We ran DFT (LDA) on CoMoSi4 (R-3m, rhombohedral) (1.5 GPa) and found that its density of states within about 0.2 eV of the Fermi energy is 0.404 states/eV per atom. When AlBP2 (P-3m1, trigonal) is calculated with r²SCAN+D3(BJ), the density of states within about 0.2 eV of the Fermi energy is 0.300 states/eV per atom. When lead iron tantalate (Pmm2, orthorhombic) (+2% biaxial strain in (010), no Poisson relaxation) is calculated with PET-OMat-S (machine-learned potential) (remark: not the ground state), the strain energy is 8.579 meV atom⁻¹ and the average in-plane stress (σxx + σyy)/2 (tensile > 0) is 4.682 GPa. We ran DFT (r2SCAN) on a sheet of GeBr2 and found that its theoretical band gap is 2.66 eV.